{"compound": "Y2Bi2PCl", "space_group": "No. 156", "method": "PBE+D3(BJ)", "DOS near EF (about ±0.4 eV) [states/eV per atom]": 0.629}